First-principles data

- gamma-copper monochloride: HSE06 magnetization M 0.0 μ_B/atom
- Ga2SnTe [I-42d]: r²SCANh magnetization M 0.0 μ_B/atom
- intermetallic Ho3Ni6Al2 [Im-3m]: r²SCAN (remark: 4f moments left out) magnetization M 0.0 μ_B/atom
- Nb2AlC MAX phase [P63/mmc]: r²SCAN magnetization M 0.0 μ_B/atom
- tristrontium aluminate [I4/mmm]: PBE0 magnetization M 0.0 μ_B/atom
- Mg2RhSi (magnesium rhodium silicide) [P6_3/mmc]: r²SCAN magnetization M 0.0 μ_B/atom
- MgBeSi2As4 [I-4]: r²SCANh magnetization M 0.0 μ_B/atom
- intermetallic MnFe3Al4 [P4/mmm]: r²SCAN magnetization M 0.1 μ_B/atom
- Sn3Se2S2 [C2/m]: optB86b-vdW magnetization M 0.0 μ_B/atom
- Cu3SbSe3 [P2_12_12_1]: r²SCAN+rVV10 magnetization M 0.0 μ_B/atom
- ordered In0.5Ga1.5O3 [P-1]: r²SCAN+rVV10 magnetization M 0.0 μ_B/atom
- ThTa2O7 (thorium tantalum oxide) [C2/m]: r²SCAN magnetization M 0.0 μ_B/atom
- Mn5C2 (manganese carbide) [C2/c]: r²SCAN magnetization M 0.2 μ_B/atom
- intermetallic NdMgHg [P-62m]: r²SCAN (remark: 4f moments left out) magnetization M 0.0 μ_B/atom
- LaPtSi2 (lanthanum platinum silicide) [Cmcm]: r²SCAN magnetization M 0.0 μ_B/atom
- magnesium orthogermanate [Imma]: r²SCAN magnetization M 0.0 μ_B/atom
- intermetallic CaRhSn2 [Cmcm]: r²SCAN magnetization M 0.0 μ_B/atom
- Ti6Ga4N (titanium gallium nitride) [C222_1]: r²SCAN magnetization M 0.0 μ_B/atom
- pyrochlore yttrium hafnate: PBE0 magnetization M 0.0 μ_B/atom
- intermetallic CoPtAl [Cmcm]: r²SCAN magnetization M 0.0 μ_B/atom
- Rh4Zn3Ge (rhodium zinc germanide) [P4/mmm]: r²SCAN magnetization M 0.0 μ_B/atom
- CaFe3O5 (calcium iron oxide) [Cmcm]: r²SCAN magnetization M 0.0 μ_B/atom
- intermetallic U2Co2In [P4/mbm]: r²SCAN magnetization M 0.6 μ_B/atom
- TiNb3Al2C2 [P3m1]: r²SCAN magnetization M 0.0 μ_B/atom
- Pb4InTe5 [I4/mmm]: r²SCAN magnetization M 0.0 μ_B/atom
- Pu6In2C [Fm-3m]: r²SCAN magnetization M 3.8 μ_B/atom
- BaCa2(AsO4)2 [R-3m]: HSE06 magnetization M 0.0 μ_B/atom
- intermetallic Y6Ir5 [Immm]: r²SCAN+rVV10 magnetization M 0.0 μ_B/atom
- Ca4HfO6 (calcium hafnium oxide) [R-3c]: r²SCAN magnetization M 0.0 μ_B/atom
- Nb2Te4O13 [P-1]: r²SCAN magnetization M 0.0 μ_B/atom
- Ag2Mo3Te3O16 [C2]: r²SCAN magnetization M 0.0 μ_B/atom
- Na5Gd4Si4O16F [I-4]: r²SCAN (remark: the magnetic order is undecided) magnetization M 0.0 μ_B/atom